Computed values

* intermetallic AlGa4 (No. 125): DFT (PBEsol) E_form 0.05 eV per atom
* ScCu2 (I4/mmm): r2SCAN meta-GGA E_form -0.25 eV per atom